DFT results

Calculations on KNaSe [No. 129] with PBEsol yield a K_0 of 21 GPa. Calculations on an isolated sheet of AgBiCl4 (on the lattice of NaBiCl4) with PET-OMat-S (machine-learned potential) (remark: without LO-TO splitting) yield a highest phonon wavenumber at q = 0 (without LO–TO splitting) of 234 1/cm. With PBE+D3(BJ), we obtain for W3NbS8 [No. 187] (+1.5% biaxial strain in the (0001) plane) (remark: doubtful) an average DOS within approximately ±0.4 eV of the Fermi level of 0.188 states/eV per atom. Calculations on Ga3Al2BN6 [No. 8] (at 4 GPa) with LDA yield an electron effective mass of 0.30 m0. With LAK, we obtain for TiMo7 [No. 10] a theoretical band gap of 0.00 eV. With optB88-vdW, we obtain for MoReSe4 [P21/m] an average DOS within approximately ±0.4 eV of the Fermi level of 0.348 states/eV per atom. With GFN1-xTB (tight binding), we obtain for WC-type VN [No. 187] (+1% uniaxial strain along [1-100]) a lowest optical-branch frequency at the BZ center (negative for an imaginary mode) of 376.0 1/cm. With PBEsol, we obtain for PdIrSi2 [Pmm2] an average volume per atom of 13.7 Å³/atom. Calculations on LaPbAlNbO6 [No. 131] with MACE-MPA-0 (machine-learned potential) yield a K_0 of 189 GPa. Calculations on ordered Sc0.8Ga0.2N [No. 12] with PBE yield an average volume per atom of 11.2 Å³/atom. With PBEsol, we obtain for B2 RuAl [Pm-3m] (+1% biaxial strain in the (111) plane) an average DOS within approximately ±0.2 eV of the Fermi level of 0.793 states/eV per atom, an average v_F of 5.569 10⁵ m/s, a strain energy per atom of 3.641 meV atom⁻¹ and a mean in-plane stress σ_∥ (positive = tensile) of 4.332 GPa. Calculations on ordered InP0.5As0.5 [No. 115] (+2% uniaxial strain along [001], other dimensions held) with SevenNet-l3i5+D3(BJ) (machine-learned potential) (remark: without LO-TO splitting) yield a highest phonon wavenumber at q = 0 (without LO–TO splitting) of 315 1/cm.